Simulation summary

crystal & space group & system & method & remark & phonon thermal conductivity degradation (T = 300 K) [%] & excess thermal resistivity at 300 K [m K/kW] \\
\hline
ZB indium monophosphide & - & substitutional Si on the In site, q = +1, n_def = 1 × 10²⁰ cm⁻³, no scattering by free carriers & PBEsol (partly with r2SCAN force constants) + T-matrix and Boltzmann transport & the same calculation in r2SCAN missed its lab check on dopants that give free carriers; the defect's scattering is probably a little low & 49 & 19 \\
C & Fd-3m & interstitial Cu, charge +1, no free-carrier scattering, 1e20 defects/cm³ & HSE06 (partly with r2SCAN force constants) + T-matrix and Boltzmann transport & the same calculation in r2SCAN missed its lab check on dopants that give free carriers; may not be converged in the phonon mesh; from a small supercell, whose images affect the defect strongly & 89 & 3.0 \\
3C-carborundum & F-43m, no. 216 & Al interstitial, q = +3, n_def = 1 × 10²⁰ cm⁻³, no scattering by free carriers & r2SCAN + T-matrix and Boltzmann transport & this method missed its lab check on dopants that give free carriers; the defect's scattering is probably a little low; may not be converged in the phonon mesh & 43 & 1.5 \\
IGZO (ZnInGaO4) & R3m, no. 160 & substitutional Ti on the Zn site, ordered structure, charge state +2, phonon-carrier scattering neglected, defect concentration 1×10²⁰ cm⁻³, directionally averaged & HSE06 (partly with r2SCAN force constants) + T-matrix and Boltzmann transport & the same calculation in r2SCAN missed its lab check on dopants that give free carriers; the defect's scattering is probably a little low; the real, disordered material conducts heat much less well; probably a little high, from the phonon mesh & 15 & 6.9 \\
c-boron monophosphide & - & substitutional Co on the B site, charge state +1, 1 unpaired electron, free-carrier scattering neglected, defect concentration 1 × 10²⁰ cm⁻³ & HSE06 (partly with r2SCAN force constants) + T-matrix and Boltzmann transport & the same calculation in r2SCAN missed its lab check on dopants that give free carriers; leaves out scattering by the defect's spin or reorientation; rough, as its spin state depends on the k-points & 81 & 8.1 \\
zinc-blende aluminium arsenide & - & substitutional S on the As site, q = +1, n_def = 1 × 10²⁰ cm⁻³, no scattering by free carriers & PBEsol (partly with r2SCAN force constants) + T-matrix and Boltzmann transport & the same calculation in r2SCAN missed its lab check on dopants that give free carriers; the defect's scattering is probably a little low & 30 & 6.2 \\
germanium-I & - & In at a substitutional site, q = -1, n_def = 1 × 10²⁰ cm⁻³, no scattering by free carriers & PBEsol (partly with r2SCAN force constants) + T-matrix and Boltzmann transport & the same calculation in r2SCAN missed its lab check on dopants that give free carriers; the host's gap nearly or wholly closes in this functional & 27 & 7.3 \\
alpha-aluminum(III) oxide & R-3c, no. 167 & substitutional In on the Al site, defect charge q = 0, n_def = 1 × 10^20 cm^-3, orientation-averaged & PBEsol (partly with r2SCAN force constants) + T-matrix and Boltzmann transport & the same calculation in r2SCAN missed its lab check & 26 & 9.4 \\
bixbyite diindium trioxide & Ia-3, no. 206 & substitutional C on the In site, carbon shifted to an interstitial-like position next to the vacated C2 indium site, +1 charged defects at 1×10²⁰ per cm³, scattering by free carriers omitted & r2SCAN + T-matrix and Boltzmann transport & this method missed its lab check on dopants that give free carriers; the defect's scattering is probably a little low; rough, as an atom is too loosely held to be harmonic & 33 & 37 \\
α-Ga2O3 & R-3c & Sn on Ga's site, charge +1, no free-carrier scattering, 1e20 defects/cm³, averaged over directions & r2SCAN + T-matrix and Boltzmann transport & this method missed its lab check on dopants that give free carriers; the defect's scattering is probably a little low & 3.8 & 2.4 \\
c-boron monoarsenide & - & substitutional H on the As site, charge state -1, 1 unpaired electron, off-center H, free-carrier scattering neglected, defect concentration 1×10²⁰ cm⁻³ & HSE06 (partly with r2SCAN force constants) + T-matrix and Boltzmann transport & the same calculation in r2SCAN missed its lab check on dopants that give free carriers; leaves out scattering by the defect's spin or reorientation & 93 & 8.6 \\
wurtzite aluminium nitride & P63mc, no. 186 & substitutional C on the N site, q = -1, defect density 1×10²⁰ cm⁻³, without phonon-carrier scattering, orientational average & r2SCAN + T-matrix and Boltzmann transport & this method missed its lab check on dopants that give free carriers; the defect's scattering is probably a little low; the change in the bonds probably reaches beyond the atoms calculated & 12 & 0.40 \\